Computed values

Mg2Ga2SeS4 [P-3m1], F on Se's site, in the growth that favours it most by r2SCAN+rVV10 with HSE06 band edges => formation energy with Fermi level in mid gap 0.51 eV
wurtz-stannite Cu2CdSiSe4, substitutional P impurity at the Si site (P_Si), defect formation energy minimized over growth conditions by r2SCAN with HSE06 band edges => formation energy with Fermi level in mid gap 1.67 eV
Al2TeSe2 [I41md], interstitial Se, in the growth that favours it most by r2SCAN+rVV10 with HSE06 band edges => formation energy with Fermi level in mid gap 1.15 eV
Cu2In2SeS3 [C2], S on Se's site, in the growth that favours it most by r2SCAN with HSE06 band edges => formation energy with Fermi level in mid gap -0.01 eV
wurtz-kesterite Cu2ZnSiS4, substitutional Al impurity at the Zn site (Al_Zn), defect formation energy minimized over growth conditions by r2SCAN with HSE06 band edges (remark: further charges may be stable) => formation energy with Fermi level in mid gap 0.89 eV
hexagonal SrBe3O4 [P-62c, #190], substitutional Pr impurity at the Sr site (Pr_Sr), defect formation energy minimized over growth conditions by r2SCAN with HSE06 band edges (remark: further charges may be stable) => formation energy with Fermi level in mid gap -1.09 eV
monoclinic BiSb3Te6 [P21/m, #11], vacant Te site (Va_Te), site 2e, (x, y, z) = (0.57, 0.25, 0.89), μ limit with the lowest defect E_form by r2SCAN+rVV10 with HSE06 band edges (remark: further charges may be stable) => formation energy with Fermi level in mid gap 1.46 eV
Ag2CdSiSe4 [I-42m], N on Se's site, in the growth that favours it most by r2SCAN+rVV10 with HSE06 band edges (remark: further charges may be stable) => formation energy with Fermi level in mid gap 2.84 eV